DFT results

[harmonic transition-state theory on r²SCAN+rVV10//rev-vdW-DF2] reaction Ru(cymene)(chd)* → Ru(chd)* + cymene* on Ru(0001) precovered with 5.0 H per nm², 1.59 nm² cell, chd: 1,3-cyclohexadiene, cymene: p-cymene (remark: the same calculation in rev-vdW-DF2 missed its lab check on clean surfaces' barriers; the search may have missed a lower arrangement of the layer; DFT didn't follow the whole path; may be too fast, as any rise to the separated fragments isn't counted): decadic logarithm of the forward rate coefficient in s⁻¹ at 200 °C = 2.0, decadic logarithm of the forward rate coefficient in s⁻¹ at 300 °C = 3.9, decadic logarithm of the forward rate coefficient in s⁻¹ at 400 °C = 5.3
[HSE] Ga vacancy near the GaN(0001)/Al2SiO5 interface, in GaN, 1.5 Å from interface 2 (GaN (000-1), N face, against Al2SiO5), 4 N neighbours (remark: one site in one model; the defect moves or rebonds away from this site): net spin polarization N↑ − N↓ in charge state +4 = 1 μ_B, smallest N-N interatomic distance across the vacant site (charge state +4) = 1.26 Å, largest local magnetic moment by Hirshfeld analysis, on N, charge state +4 = 0.77 μ_B
[ωB97M-V/C-PCM//B3LYP-D4] the aqueous cleavage of the Si-O bond of SiF-O at a corner of the cube Si8O12, whose other corners bear H (a cluster model of SiO2) by HF2⁻, 3 further explicit waters, etchant at 1 mol/L, associative path (remark: this method missed its lab check): TS4 Gibbs energy ΔG referenced to the separate reactants at 25 °C (Si–O bond rupture) = 28.1 kJ/mol, ΔG of the product complex vs. separated reactants (25 °C) = 4.0 kJ/mol
[GGA-PBEsol] OH-terminated amorphous SiO2 (4.1 OH nm⁻²), band of the Si-C stretch of CH2 bonded to C and Si (mixed with the skeletal bend at Si bonded to C, two Cl and O; symmetric Si-O stretch of O bonded to two Si; one mode per cell) at the reacting site after the step O-H* + Si(nPr)Cl3 → O-Si(nPr)Cl2* + HCl, cell covering 1.5 square nanometres (remark: such values missed their lab check in r2SCAN+rVV10; one small patch, and a learned potential made the glass; the product may have lower forms): harmonic vibrational frequency = 760 cm⁻¹
[r²SCAN+rVV10 with HSE06 band edges] ordered Mg0.75Cd0.25Te (P-43m, No. 215), Pd_Cd center, ordered alloy, under the most favorable growth conditions for the defect, Δμ_Pd = -0.45 eV and Δμ_Cd = -0.74 eV relative to the elemental phases (remark: not checked against measurements): charge-state +2 formation energy (EF at the VB maximum) = 1.55 eV, charge-state +1 formation energy (EF at the VB maximum) = 1.35 eV, charge-state 0 formation energy (EF at the VB maximum) = 1.90 eV, charge-state -1 formation energy (EF at the VB maximum) = 3.33 eV, charge-state -2 formation energy (EF at the VB maximum) = 5.74 eV, defect formation energy at mid-gap = 1.90 eV
[r²SCAN+rVV10] clean Si(111)-(2×2) adatom–rest-atom surface, surface Si atom (bonded to H and 3 Si; 1.3 Å below the adsorbate-free surface's top heavy atom) beside reacted acetylacetone (enol) (split into C5H7O2 (on Si) and H (on Si)), coverage = 0.65/nm2 (remark: the real surface's full reconstruction is left out; other products may be lower): bond distance R(Si–H) = 1.49 Å, min. Si-Si bond distance = 2.36 Å, max. Si-Si bond distance = 2.41 Å
[DD-r²SCAN + one-dimensional multiphonon theory with HSE06 coupling] cubic GaAs, V_As-H_i complex, magnetic moment 0 μB in charge state 0 and 1 μB in charge state -1, metastable configuration in charge states 0 and -1 (remark: one charge is never the lowest (negative U); such values missed their lab check badly, and real capture can be far faster): direct multiphonon electron capture cross-section at 300 K, charge state 0 = 7e-16 cm²
[r²SCAN] amorphous oxide with a metal composition of In:Ga:Zn = 5:1:6, Zn atom (bonded to 4 O; 3.66 Å from the defect) at an O vacancy with one H 2.5 Å away (charge -1; as H on metal; the missing O was bonded to 3 In; the metals nearest to the vacant site are In at 1.9 Å, In at 2.2 Å, In at 2.4 Å, In at 2.5 Å and Ga at 3.6 Å) (remark: not checked against measurements; a learned potential made the glass; it may ionize in a larger cell; metals trap two of the electrons, and in HSE06 such forms are almost never as stable as charge +1; includes a lasting rearrangement of the glass; without the cell's charged background, about 0.2 eV higher per unit of positive charge; with the core hole its sign may differ): Zn 1s binding energy shift in the initial-state approximation, relative to the Zn mean in the pristine film = 0.01 eV, Zn 1s binding energy shift without final-state effects, relative to the same atom in the absence of the defect = -0.02 eV
[optB88-vdW//rev-vdW-DF2] adsorbed CHCCH(O)CHCCH on Rh(100) (remark: the same calculation in rev-vdW-DF2 missed its lab check): formation energy (gas-phase references: CH4, H2O, H2) = 5.88 eV
[DD-RSH-CAM] MgZnSe2 (P-4m2), Cr on Zn's site, an ordered alloy (remark: less sure for a partly filled d or f shell; this method missed its lab check): (+1/0) donor level above the valence band = 0.65 eV, (+1/0) donor level below the conduction band = 3.10 eV, (0/-1) acceptor level above the valence band = 3.28 eV, (0/-1) acceptor level below the conduction band = 0.47 eV
[harmonic transition-state theory on r²SCAN+rVV10//rev-vdW-DF2] reaction TaHCp2* → TaH(Cp)* + (Cp)* on N-terminated ε-TaN(10-11) (remark: the same calculation in rev-vdW-DF2 missed its lab check on barriers; an adsorbate's ring lies on the surface, and has nearly left its metal): decadic logarithm of the forward rate coefficient in s⁻¹ at 200 °C = 5.9, decadic logarithm of the forward rate coefficient in s⁻¹ at 300 °C = 7.1, decadic logarithm of the forward rate coefficient in s⁻¹ at 400 °C = 8.0
[RPBE on r²SCAN geometries] Ru2Al3 (I4/mmm, No. 139), vacancy-assisted gold migration, Ru-site substitutional–vacancy pair, vacancy also on the Ru site (remark: the same calculation in r2SCAN missed its lab check; an upper bound): Ea for diffusion at constant cv = 2.91 eV
[r²SCAN] WO3 (P2_1/c, No. 14), Ce_W center: Bader charge on Ce for defect charge state q = +2 = 2.49 e, Bader charge on Ce for defect charge state q = 0 = 2.50 e, Bader charge on Ce for defect charge state q = -2 = 2.49 e
[optB86b-vdW on r²SCAN geometries] NbAl3 (I4/mmm), La on Al's site, the lowest of the inequivalent sites (remark: not checked against measurements): La impurity formation energy, referenced to bulk La and bulk Al = 2.96 eV
[r²SCAN+rVV10] HfO2:La (Pca2₁, 12.5% cation-site substitution, 3.12% of O sites vacant for charge balance), lattice-matched to the polar phase's (001) plane under -2% biaxial strain, own minimum-energy orientation, cation disorder from a single Hf28La4O62 SQS (remark: not checked against measurements; the polar phase is strongly distorted): film energy relative to the polar orthorhombic phase (Pca2_1) film = -21.9 meV per formula unit
[ωB97M-V//ωB97X-D3(BJ)] gas-phase insertion Ti(CH3)2Cp2 + SiCl2 → Ti(SiCl2CH3)(CH3)Cp2 (remark: this method missed its lab check on transition metals' reaction enthalpies): enthalpy change of the reaction at 298 K = -236.8 kJ/mol, ΔG_rxn (100 °C, 1 bar) = -165.2 kJ/mol, ΔG_rxn (200 °C, 1 bar) = -145.8 kJ/mol, ΔG_rxn (300 °C, 1 bar) = -126.5 kJ/mol, ΔG_rxn (400 °C, 1 bar) = -107.3 kJ/mol
[LAK on r²SCAN geometries] P6₃mc phase of InN with 2.78% of its nitrogen atoms replaced by tellurium (8.9×10²⁰ cm⁻³), periodic charge-neutral doping, pristine r2SCAN lattice constants, SOC not included (remark: not checked against measurements): valence-band shift ΔEv relative to the undoped crystal, aligned at the host cores = 0.015 eV, spectral weight retained by the valence band edge = 91 %, Te contribution to the valence band maximum = 6.3 %, EC(doped) − EC(undoped) with the host cores aligned = -0.001 eV, retained spectral weight at the conduction band minimum (CBM) = 96 %, CBM weight on Te = 1.0 %
[r²SCAN+rVV10] non-crystalline InGaZnO4 with an adsorbate-free surface, reaction ZrCl4 → ZrCl3* + Cl* (dissociative adsorption), calculated in a cell of 1.16 square nanometers (remark: one patch of a glass that a learned potential made): product-state change in the outward cell dipole, referenced to the surface before the step = -0.27 e Å
[r²SCAN] RhAl (Pm-3m, No. 221), vacancy-assisted magnesium migration, Rh-site substitutional–vacancy pair, vacancy also on the Rh site (remark: this method missed its lab check; an upper bound): Ea for diffusion at constant cv = 3.55 eV
[r²SCAN+rVV10] B1 PbSe, Au_i center: Bader charge on Au for defect charge state q = +1 = -0.17 e
[r²SCAN+rVV10] Mo(110) with one threefold-site O atom per two top-layer Mo atoms (2×1 periodicity), Hf atom (in C13H17HfO; bonded to O and 10 C, and to O of the surface) of reacted Hf(MeCp)2Me(OMe) (split into C13H17HfO (on Mo and O) and CH3 (on Mo)), coverage = 0.55/nm2 (remark: other products may be lower): bond distance R(Hf–O) = 2.07 Å, min. Hf-C bond distance = 2.49 Å, longest Hf–C bond length = 2.62 Å, Hf–O bond length to the surface = 2.10 Å, vertical distance above the highest heavy atom of the adsorbate-free surface = 2.2 Å
[HSE06 ΔSCF on r²SCAN+rVV10 geometries] hydroxylated hexagonal La2O3(0001) (10.0 OH/nm²), surface O atom (bonded to H and 2 La, and to Hf of the adsorbate; 0.1 Å above the adsorbate-free surface's top heavy atom) beside intact adsorbed HfCl4, coverage = 0.83/nm2 (remark: its lab check passed, but had no case like this; one of several forms of this termination; the surface is metastable, as it has a lower form; the substrate's O line converged slowly; a bond of the surface opens; a little less sure, as it converged slowly): EB(O 1s) − EB(substrate O 1s) = 3.05 eV
[r²SCAN] Ni solute at the Σ7(321)[-111] STGB of fcc Cu, solute on the Cu site 2.6 Å away from the interface plane, boundary area of 0.96 nm² per solute atom (remark: this method missed its lab check): E_seg vs. substitutional solute in bulk Cu (E_seg < 0: segregation favored) = 0.04 eV
[PBEsol on HSE06 geometries] hexagonal GaN, Fe_Ga-S_N complex, charge +1, spin 5/2, about C3v symmetry, nucleus: Fe with 3 N at 1.93 Å and 1 S at 2.29 Å, part of the defect and with the most spin (remark: transition-metal guests' couplings missed their lab check; the orbital term is left out, and may be large): A_iso(⁵⁷Fe) = -3.90 MHz, axial component T of the ⁵⁷Fe hyperfine tensor (A∥ = a_iso + 2T) = -0.13 MHz